crystal	symmetry	case	theory	result
FeCuGa	P4/nmm	(110) surface	r²SCAN	work function 4.74 eV
LiFeAs	P4/nmm, No. 129	-	r²SCAN	formation energy -0.49 eV per atom